rhombohedral ordered ZnSn₀.₅Ge₀.₅O₃ (space group R3, #146) by rigid-ion Morse (force field) (remark: without LO-TO splitting) -> maximum zone-center phonon frequency (no LO-TO splitting) 842 cm-1